First-principles data

## bare α-quartz SiO2(0001), closed by siloxane bridges, reaction SiMe3(NMe2) → SiMe3* + NMe2* (dissociative adsorption), 1.44 nm² cell
ωB97M-V//r2SCAN+rVV10 results
remark: r2SCAN+rVV10 missed its lab check on barriers; another bond may react more easily; may be largely strain
backward reaction barrier: 0.07 eV

## amorphous HfO2 with 6.7 F atoms/nm², F atom (bonded to 2 Hf of the surface) of reacted ClF3 (split into ClF2 (on Hf) and F (on Hf)), coverage 0.84 per nm²
r2SCAN+rVV10 results
remark: one small patch, and a learned potential made the glass; the surface is metastable, as it has a lower form; other products may be lower
minimum F–Hf bond distance to the substrate: 2.15 Å
maximum bond length r_max(F–Hf_surf): 2.20 Å
vertical distance above the highest heavy atom of the adsorbate-free surface: -2.7 Å